{"compound": "RhPdNiS4", "space_group": "Imma, No. 74", "method": "r²SCAN", "L* value": 73, "colour parameter a*": 2, "CIE 1976 b* coordinate": -2, "C*_ab": 3}
{"compound": "PtCo2Ti3", "space_group": "P4/mmm, No. 123", "method": "r²SCAN", "L* value": 74, "colour parameter a*": 1, "CIE 1976 b* coordinate": -3, "C*_ab": 3}
{"compound": "ZnPt3La3", "space_group": "Cmcm, No. 63", "method": "r²SCAN", "L* value": 78, "colour parameter a*": 0.00, "CIE 1976 b* coordinate": 15, "C*_ab": 15}
{"compound": "Sn2AuAg5", "space_group": "Pbam, No. 55", "method": "r²SCAN", "L* value": 85, "colour parameter a*": 6, "CIE 1976 b* coordinate": 2, "C*_ab": 6}
{"compound": "Pt2IrTi", "space_group": "P4/mmm, No. 123", "method": "r²SCAN", "L* value": 84, "colour parameter a*": 1, "CIE 1976 b* coordinate": -3, "C*_ab": 3}
{"compound": "FeMnTi4", "space_group": "P4/mmm, No. 123", "method": "r²SCAN", "L* value": 79, "colour parameter a*": 0.00, "CIE 1976 b* coordinate": 0.00, "C*_ab": 0.00}
{"compound": "Ga3Zn3Mg10", "space_group": "P-62m, No. 189", "method": "r²SCAN", "L* value": 93, "colour parameter a*": -1, "CIE 1976 b* coordinate": 0.00, "C*_ab": 1}
{"compound": "TaNiAs2", "space_group": "Pnma", "method": "r²SCAN", "L* value": 74, "colour parameter a*": 2, "CIE 1976 b* coordinate": 3, "C*_ab": 3}
{"compound": "Cu14AlSi", "space_group": "Amm2", "method": "r²SCAN", "L* value": 88, "colour parameter a*": -1, "CIE 1976 b* coordinate": 9, "C*_ab": 9}
{"compound": "Sc4AsP2S", "space_group": "P2/m, No. 10", "method": "r²SCAN", "L* value": 66, "colour parameter a*": -2, "CIE 1976 b* coordinate": -2, "C*_ab": 3}
{"compound": "Al8Rh2Mo", "space_group": "Immm, No. 71", "method": "r²SCAN", "L* value": 72, "colour parameter a*": 0.00, "CIE 1976 b* coordinate": -1, "C*_ab": 1}
{"compound": "CuTi5Sb3", "space_group": "P63/mcm, No. 193", "method": "r²SCAN", "L* value": 74, "colour parameter a*": 1, "CIE 1976 b* coordinate": 8, "C*_ab": 8}
{"compound": "MgScB4", "space_group": "Immm, No. 71", "method": "r²SCAN", "L* value": 71, "colour parameter a*": 4, "CIE 1976 b* coordinate": 1, "C*_ab": 4}
{"compound": "Ga5AuMg6", "space_group": "Cmmm, No. 65", "method": "r²SCAN", "L* value": 94, "colour parameter a*": -2, "CIE 1976 b* coordinate": 21, "C*_ab": 21}
{"compound": "CeNi2", "space_group": "Fd-3m", "method": "r²SCAN", "L* value": 84, "colour parameter a*": -3, "CIE 1976 b* coordinate": 2, "C*_ab": 3}
{"compound": "Sn3La7C2", "space_group": "Cmmm, No. 65", "method": "r²SCAN", "L* value": 75, "colour parameter a*": 1, "CIE 1976 b* coordinate": 2, "C*_ab": 2}
{"compound": "CrB-type PtNd", "method": "r²SCAN", "L* value": 73, "colour parameter a*": -2, "CIE 1976 b* coordinate": -5, "C*_ab": 5}
{"compound": "SnIn3Ca", "space_group": "Cmcm, No. 63", "method": "r²SCAN", "L* value": 88, "colour parameter a*": -1, "CIE 1976 b* coordinate": -1, "C*_ab": 2}
{"compound": "Au6Zn8In", "space_group": "R-3", "method": "r²SCAN", "L* value": 84, "colour parameter a*": 5, "CIE 1976 b* coordinate": 2, "C*_ab": 5}
{"compound": "YScS2", "space_group": "R3m", "method": "r²SCAN", "L* value": 76, "colour parameter a*": 2, "CIE 1976 b* coordinate": 37, "C*_ab": 37}
{"compound": "CuPtRhSc", "space_group": "Pmmm, No. 47", "method": "r²SCAN", "L* value": 80, "colour parameter a*": 1, "CIE 1976 b* coordinate": -1, "C*_ab": 2}
{"compound": "ordered BaPd2In0.5Ga1.5", "space_group": "P-4m2, No. 115", "method": "r²SCAN", "L* value": 85, "colour parameter a*": -5, "CIE 1976 b* coordinate": 15, "C*_ab": 16}
{"compound": "Mg4AuIn", "space_group": "Pmmm", "method": "r²SCAN", "L* value": 85, "colour parameter a*": 0.00, "CIE 1976 b* coordinate": -5, "C*_ab": 5}
{"compound": "In5Ni2Ba", "space_group": "Immm, No. 71", "method": "r²SCAN", "L* value": 77, "colour parameter a*": 3, "CIE 1976 b* coordinate": -4, "C*_ab": 5}
{"compound": "Ag6Mg6Y", "space_group": "Immm, No. 71", "method": "r²SCAN", "L* value": 89, "colour parameter a*": 1, "CIE 1976 b* coordinate": 10, "C*_ab": 11}
{"compound": "Sc4RhZn", "space_group": "F-43m", "method": "r²SCAN", "L* value": 82, "colour parameter a*": -7, "CIE 1976 b* coordinate": 10, "C*_ab": 12}
{"compound": "Ta2Au", "space_group": "Fmmm", "method": "r²SCAN", "L* value": 79, "colour parameter a*": 1, "CIE 1976 b* coordinate": 4, "C*_ab": 4}
{"compound": "Ni4LaAs3", "space_group": "P4/mmm, No. 123", "method": "r²SCAN", "L* value": 76, "colour parameter a*": -3, "CIE 1976 b* coordinate": 10, "C*_ab": 11}
{"compound": "Zn3Pt2Ca", "space_group": "P6/mmm, No. 191", "method": "r²SCAN", "L* value": 83, "colour parameter a*": 5, "CIE 1976 b* coordinate": 17, "C*_ab": 17}
{"compound": "IrPt2Ga8", "space_group": "C2/m", "method": "r²SCAN", "L* value": 77, "colour parameter a*": 0.00, "CIE 1976 b* coordinate": 0.00, "C*_ab": 0.00}
{"compound": "Au8Pt4Ba", "space_group": "I4/mmm, No. 139", "method": "r²SCAN", "L* value": 76, "colour parameter a*": 1, "CIE 1976 b* coordinate": 4, "C*_ab": 4}
{"compound": "Au2GaAl3", "space_group": "P-4m2", "method": "r²SCAN", "L* value": 65, "colour parameter a*": 28, "CIE 1976 b* coordinate": -13, "C*_ab": 31}